Computed values

magnesium scandium boride MgSc2B6, thin film exposing the (10-10) face, ~14 Å thick ({11-20} of the parent hexagonal lattice), outermost Sc replaced by Y | vdW-DF2 | electronic density of states near the Fermi level (within about 0.2 eV): 0.246 states/eV per atom
Sc-Fe-Ir compound Sc2Fe3Ir (R-3m), Mn dopant on a Fe site, 1 in every 12 substituted | PBEsol | electronic density of states near the Fermi level (within about 0.4 eV): 0.909 states/eV per atom | spin polarization near the Fermi level: -11.21 % | total spin magnetic moment of the cell: 18.61 μ_B | largest on-site spin moment: 1.845 μ_B
Ba-Mg-Au-Zn compound BaMg2Au4Zn (R-3m) | PET-OMAD-S (machine-learned potential) | single-crystal elastic constant C44: 18.71 GPa | polycrystalline Poisson's ratio ν (Hill average): 0.363
hafnium zirconium tantalum telluride HfZrTa2Te8 (P-3m1), neutral Te self-interstitial, 36-atom supercell | HSE06+D3(BJ) (remark: doubtful: the cells may differ in a second way, such as a distortion that only some of them made, so their differences needn't come from the stated change) | electronic density of states near the Fermi level (within about 0.4 eV): 0.284 states/eV per atom
rubidium magnesium silver telluride RbMgAgTe2, thin film exposing the (100) face, thickness t ≈ 9 Å | HSE06 | calculated E_gap: 2.20 eV
CuIn2AsS2 (I-4m2), (100) surface, 10.2 Å film | HSE06 | ionization potential: 4.71 eV
La-Au-In compound LaAu2In2 (I4/mmm), (100) slab, 8.7 Å thick layer | vdW-DF2 (remark: doubtful: it includes the strain energy of another functional's geometry) | surface energy γ: 0.58 J/m²
AuLaAsH (P3m1) | HSE06 | calculated E_gap: 0.74 eV
strontium silver germanide Sr2Ag2Ge (C2/c), (010) slab, 11.9 Å thick layer | HSE06 | calculated E_gap: 0.00 eV
manganese oxide MnO2, thin film exposing the (001) face, thickness ~10 Å, S replacing the outermost O atoms | HSEsol | largest on-site spin moment: 3.027 μ_B
Rh5CoAl4 (P4/mmm), (110) surface, 6.3 Å film | HSE06 | workfunction: 4.65 eV
3C-AlN, Li dopant on an Al site, 1 in every 27 substituted | TASK | total spin magnetic moment of the cell: 1.998 μ_B | largest on-site spin moment: 0.295 μ_B